Simulation summary

Formula & Symmetry & Theory & Result \\
\hline
AuNi3Sb8 & R-3 & r2SCAN & atomic volume 21.6 Å3/atom \\
IrPtS4 & C2/m & r2SCAN+rVV10 & intraband plasma frequency 3.39 eV; Fermi-surface rms average of v_F 4.71 ×10⁵ m/s; ρλ 21.2 ×10⁻¹⁶ Ω m²; ħω_p,min 2.56 eV; maximum Drude plasma frequency 3.80 eV; best-axis ρλ 16.8 ×10⁻¹⁶ Ω m² \\
CoTiGe & P-62m & r2SCAN & spectral reflectance R(λ) at 450 nm 58 %; spectral reflectance R(λ) at 550 nm 56 %; spectral reflectance R(λ) at 633 nm 55 %; spectral reflectance R(λ) at 650 nm 54 % \\
CuHF3 & P2_1/c & r2SCAN+U & NN H–F separation 1.04 Å; NN Cu–F separation 1.91 Å \\